First-principles data

An O atom (bonded to 2 In, 1 Ga and 1 Zn at 1.93 to 2.28 Å) in a-InGaZnO<sub>4</sub> model prepared by cooling at 270 K/ps (defect-free, melt-quenched sample 8) was studied in DFT-r2SCAN (remark: such values missed their lab check; a learned potential made the glass), where its C_Q(¹⁷O) equals 5.10 MHz and its η (EFG) equals 0.19.